DFT results

Compound & Space group & Case & Method & Remark & Result \\
\hline
YWN3 & C2/c, monoclinic & valence-band holes & r2SCAN+SOC & - & thermopower at 600 K for a doping level of 1e+18 cm⁻³ 651 uV/K; thermopower at 600 K for a doping level of 1e+19 cm⁻³ 454 uV/K; thermopower at 600 K for a doping level of 1e+20 cm⁻³ 262 uV/K; thermopower at 600 K for a doping level of 1e+21 cm⁻³ 122 uV/K \\
ScP2S6 & R3, rhombohedral & at 300 K & r2SCAN+rVV10 & metallic, and in good metals electrons carry most of the heat; the lattice part leaves out scattering by electrons, so may be too high & lattice thermal conductivity (κ_l) along [100] 3.9 W/(m·K); κ_L along b 3.9 W/(m·K); c-axis lattice thermal conductivity 1.3 W/(m·K) \\